| Formula | Symmetry | Case | Functional | Remark | Result |
|---|---|---|---|---|---|
| β-Si3N4 | - | vacancy-Al pair (V_N–Al_Si), energetically preferred configuration in each charge state | r²SCAN | not checked against measurements | min eig(P_ij), elastic dipole tensor, q = +2, E_F − E_VBM = 0 (positive for expansion) 7.8 eV; intermediate principal value of the elastic dipole tensor (positive = expansive) for charge state +2, Fermi level at the VBM 15.9 eV; largest principal elastic dipole component, q = +2, Fermi level referenced to and set at the VBM (positive sign for lattice dilation) 21.0 eV |
| OsAl | Pm-3m | F trapped at a vacancy of Al, F next to 2 Al, one Os atom moved from its own site to a site of Al, including the vacancy's formation, F taken from F2 gas, removed Al referred to the pure element | r²SCAN | not checked against measurements | heat of solution without zero-point correction 1.07 eV; ZPE-corrected solution energy 1.07 eV |